Simulation summary

Calculations on rhombohedral BiFeO3 (R3c) with r2SCAN+U yield a field gradient Vzz (O) of -3.49 ×10²¹ V/m², a field gradient's asymmetry (O) of 0.23, a quadrupole coupling size (O) of 2.16 MHz and a highest NQR line (O) of 0.641 MHz.
With r2SCAN meta-GGA, we obtain for MgCuIn (P-62m) (remark: metallic, and in good metals electrons carry most of the heat) a bulk over shear modulus of 2.15, a longitudinal sound speed of 4.32 km/s, a transverse sound speed of 2.32 km/s, a mean sound speed of 2.59 km/s, a Debye temperature of 293 K and a minimum lattice thermal conductivity of 0.72 W/(m K).
With r2SCAN meta-GGA, we obtain for WRh5Ir4 (P1) a reflectance (450 nm) of 72 %, a reflectance (550 nm) of 74 %, a reflectance (633 nm) of 75 % and a reflectance (650 nm) of 75 %.
Calculations on Ca$_2$Ni$_3$CuAs$_4$ (P-4m2) with r2SCAN meta-GGA yield an absorption of a small sphere in water (400 to 700 nm) of 24 μm²/μm³ and an absorption of a small sphere in water (700 to 1350 nm) of 6.7 μm²/μm³.